First-principles data

| compound | system | functional | remark | areal density of N(film)–Ti(electrode) contacts [per nm²] | minimum distance between N in the film and Ti in the electrode [Å] | average length of interfacial contacts between N atoms of the film and Ti atoms of the electrode [Å] | areal density of Al(film)–Ti(electrode) contacts [per nm²] | minimum distance between Al in the film and Ti in the electrode [Å] | average length of interfacial contacts between Al atoms of the film and Ti atoms of the electrode [Å] |
|---|---|---|---|---|---|---|---|---|---|
| shorted thin-film capacitor of wurtzite-structured AlN(0001) with Ti-terminated TiN(111) as top and bottom electrodes | 8 cation planes thick, rock-salt TiN strained to fit the film, abrupt single-domain model, with 1 N added for each outermost cation at its top interface, polarized toward the top interface, at the interface that the polarization points toward | r²SCAN+rVV10 | not checked against measurements | 36.0 | 2.03 | 2.03 | 36.0 | 3.36 | 3.37 |